First-principles data

Pt at the Σ13 (431)[-111] symmetric tilt grain boundary in bcc Mo, substituting for Mo 2.3 Å from the boundary plane, one solute atom per 1.01 nm² by r²SCAN (remark: this method missed its lab check) -> E_seg relative to a substitutional site in bulk Mo (negative if bound) -0.64 eV